YHSe in P-6m2 by r2SCAN -> volume per atom 16.7 Å^3/atom
UIrGe3 in I4mm by PBE -> calculated density 11.13 g/cm^3, decomposition energy (negative if stable) 95 meV per atom, atomisation energy per atom 5.25 eV atom⁻¹, total density of states (TDOS) at E_F 1.11 per eV per atom